formula & symmetry & theory & density of states within about 0.2 eV of the Fermi level [states/eV per atom] & shear modulus (Hill average) [GPa] & Young's modulus (Hill average) [GPa] & elastic constant C11 [GPa] & elastic constant C12 [GPa] & elastic constant C13 [GPa] \\
\hline
MoW$_{2}$N$_{3}$ & P$\bar{6}$m2 & PBE & 0.548 & 145.8 & 384.1 & 631.1 & 189.9 & 219.4 \\